Simulation summary

DFT-r2SCAN gives an O atom (bonded to 1 Ga and 3 Zn; 3.03 Å from the defect) at interstitial H (charge +1; as a hydroxyl; nearest metals Ga at 2.4 Å, Ga at 2.5 Å, Zn at 2.8 Å, Zn at 2.8 Å and Ga at 3.0 Å) in amorphous Ga-Zn oxide (Ga:Zn = 1:1) (remark: not checked against measurements; a learned potential made the glass; without the cell's charged background, about 0.2 eV higher per unit of positive charge; with the core hole its sign may differ) an initial-state O 1s core-level binding energy shift relative to the O average in the defect-free film of 0.34 eV and an initial-state ΔBE(O 1s) vs. the same atom without the defect of 0.19 eV. DFT-r2SCAN gives an O atom (bonded to 2 In and 1 Ga; 3.43 Å from the defect) at interstitial H (charge -1; as a hydroxyl; nearest metals Ga at 2.3 Å, Ga at 2.4 Å, Ga at 2.6 Å, Ga at 3.0 Å and In at 3.3 Å) in amorphous indium-gallium oxide (1:2 In:Ga) (remark: not checked against measurements; a learned potential made the glass; metals trap two of the electrons, and in HSE06 such forms are almost never as stable as charge +1; without the cell's charged background, about 0.2 eV higher per unit of positive charge; with the core hole its sign may differ) an initial-state O 1s core-level binding energy shift relative to the O average in the defect-free film of -0.59 eV and an initial-state ΔBE(O 1s) vs. the same atom without the defect of -0.34 eV.